Relaxed structures from a DFT study of the aqueous cleavage of the Si-N bond of Si(NH2)3-NH2 (a cluster model of silicon nitride) by F⁻; no further explicit waters

They can include metastable forms and fragments. Learned potentials proposed many of the starting structures.

The reactants' complex (1 F, 8 H, 4 N and 1 Si atoms, charge -1, singlet), relaxed in B3LYP-D4 in a continuum of water:
14
pbc="F F F"
N 0.671 -0.647 -1.183
Si 0.028 0.239 0.135
N -1.528 0.995 0.098
N -0.159 -0.946 1.378
N 1.096 1.588 0.302
F -0.336 -3.175 -1.916
H 1.008 -0.14 -1.998
H 0.291 -1.575 -1.446
H -1.668 1.807 -0.501
H -2.361 0.41 0.092
H 0.583 -1.623 1.539
H -0.601 -0.687 2.258
H 2.101 1.435 0.265
H 0.877 2.319 0.976

The products' complex (1 F, 8 H, 4 N and 1 Si atoms, charge -1, singlet), relaxed in B3LYP-D4 in a continuum of water:
14
pbc="F F F"
N -0.025 0.676 -2.531
Si -0.393 0.212 -0.894
N -0.078 -1.334 -0.412
N 0.35 1.323 0.217
N 0.394 -1.523 2.59
F -2.024 0.619 -0.909
H -0.372 1.573 -2.872
H 0.938 0.552 -2.841
H -0.489 -2.073 -0.987
H 0.227 2.32 0.049
H 0.247 1.133 1.213
H 0.226 -1.467 1.565
H -0.302 -0.923 3.04
H 1.301 -1.088 2.772

An intermediate (1 F, 8 H, 4 N and 1 Si atoms, charge -1, singlet), relaxed in B3LYP-D4 in a continuum of water:
14
pbc="F F F"
N -1.256 0.994 -0.032
Si 0.175 -0.165 -0.035
N -0.599 -1.403 0.965
N 1.221 1.023 0.748
N 0.075 -0.378 -1.784
F 1.627 -1.282 -0.082
H -2.109 0.581 -0.413
H -1.504 1.329 0.901
H -1.367 -1.119 1.568
H -0.015 -2.09 1.435
H 0.994 2.007 0.623
H 2.228 0.887 0.707
H 0.879 -0.757 -2.275
H -0.348 0.373 -2.325
